formula & symmetry & functional & ΔE relative to the I4mm configuration [meV per atom] \\
\hline
KRb3Li4Te4 & Amm2 & PBEsol+D4 & 0.004 \\